DFT results

1. bare RuAl(110), surface Al atom (bonded to 6 Ru and 4 Al, and to Ru of the adsorbate; level with the adsorbate-free surface's top heavy atom; one of 2 alike) beside intact adsorbed (2,4-dimethylpentadienyl)(ethylcyclopentadienyl)ruthenium, coverage 1.00 per nm²: PBEsol ΔSCF on r²SCAN+rVV10 geometries (remark: its lab check passed, but had no case like this; partly dissociated, with a bond stretched by over 18%) Al 2p3/2 BE shift from the substrate signal 0.11 eV
2. Al2O3 (amorphous, 7.2 surface OH per nm²), surface Al atom (bonded to 5 O, and to F of the adsorbate; 1.8 Å below the adsorbate-free surface's top heavy atom) beside intact adsorbed SF4, coverage 0.90 × 10¹⁴ cm⁻²: PBEsol ΔSCF on r²SCAN+rVV10 geometries (remark: its lab check passed, but had no case like this; one small patch, and a learned potential made the glass; the surface is metastable, as it has a lower form; partly dissociated, with a bond stretched by over 18%; at best metastable, as a reacted form is lower) Al 2p3/2 BE shift from the substrate signal 0.80 eV